According to DFT (PBE), the point defect P_S in rhombohedral AuCu3OS in R3m (site fraction 1/4) has a lattice parameter a of 6.078 angstrom, a unit-cell parameter c of 9.587 angstrom, an average bond length at the dopant site (4 nearest neighbors) of 2.186 angstrom and a volume change per atom of -3.114 %.
According to DFT (PBEsol), a rhombohedral ordered Mg0.75Zn0.25O(11-20) slab in R-3m (slab thickness = 4.5 Å) has a calculated direct band gap of 0.694 eV.
At the DFT (PBEsol) level, cubic CuAl in Pm-3m shows a near-Fermi-level density of states (DOS, window half-width ≈ 0.4 eV) of 0.319 states/eV per atom.
At the PET-OMat-S (machine-learned potential) level, the neutral point defect V_Hf in cubic Hf3InN4 in Pm-3m (32-atom host supercell, chemical potentials taken from the elemental phases) shows an E_f of 1.9 eV.
According to DFT (PBE), the neutral point defect V_Cd (next to 3 S and 1 Te) in trigonal Cd3SSeTe in P3m1 (calculated in a cell of 36 atoms) (remark: doubtful: the moment doesn't fit the electron count, so bands are partly filled on this k-mesh) has a total spin magnetic moment of the cell of 0.667 μ_B and a largest local spin magnetic moment μ_spin of 0.078 μ_B.
At the HSE03 level, an orthorhombic ordered Si1.5Ge0.5C(110) slab in C2221 (slab thickness = 9.1 Å) shows a VBM depth below vacuum of 4.9 eV.
At the DFT (PBE) level, the neutral point defect V_Al in orthorhombic ordered In0.6Al0.4P in Imm2 (30-atom host supercell, chemical potentials taken from the elemental phases) (remark: doubtful: it includes the strain energy of another functional's geometry) shows an E_f of 4.5 eV.
At the DFT (PBE) level, a cubic NaAgO(110) slab in F-43m (slab thickness = 10.1 Å) shows an E_vac − E_F of 3.6 eV.